[a mean-field microkinetic model on RPBE//rev-vdW-DF2 (worse than guessing on published processes)] thermal atomic layer deposition of Rh on Rh(111) using Rh(CH2CHCH2)3, O2 and NH3, pulsed in that order, doses: 10 Pa for 2 s then 100 Pa for 10 s then 100 Pa for 10 s, with 5 s purges (remark: this model missed its lab check; the model has no sink for the precursor's carbon, so any that stays limits growth; etching; that may be false, as this functional puts deposition too far uphill; the outcome rests on a by-product's vapour pressure, which is very unsure; etching may be this functional's error): net Rh deposition per ALD cycle at 400 °C = -1.5 atoms/nm²
[a mean-field microkinetic model on RPBE//rev-vdW-DF2 (worse than guessing on published processes)] thermal ALD of RhSi on Si-terminated MnP-type RhSi(011) (axes b < a < c) from Rh(acac)(CO)2, then SiHCl3, then H2, doses: 10 Pa for 2 s then 100 Pa for 10 s then 100 Pa for 10 s, with 5 s purges, acac: acetylacetonate (remark: this model missed its lab check; growth from the precursor alone may be false; the precursor already loosens a ligand as it lands; the model has no sink for the precursor's carbon, so any that stays limits growth; some by-products' volatility is assumed; no growth of RhSi; that may be false, as this functional puts deposition too far uphill; not yet steady): net Rh deposition per ALD cycle at 100 °C = 0.016 atoms/nm², net Si deposition per ALD cycle at 100 °C = 0.00 atoms/nm²